First-principles data

* low-density amorphous structure of InGaZnO₄ at 4.75 grams per cubic centimetre, O atom (neighbours Ga at 1.89 Å (which has 4 O), Ga at 1.90 Å (4 O), In at 2.15 Å (5 O)), quenched structure 2, no defects, broadening of 1 eV, energy axis shifted so the ZnO peak matches experiment: LAK with a full core hole on r2SCAN geometries (remark: not checked against measurements; a learned potential made the glass) X-ray absorption cross-section σ at O K-edge peak 1 of 3 1.10 Mb, O K-edge XAS peak cross-section (peak 2 of 3) 0.97 Mb, maximum cross-section of the 3rd of 3 peaks in the O K-edge absorption spectrum 0.75 Mb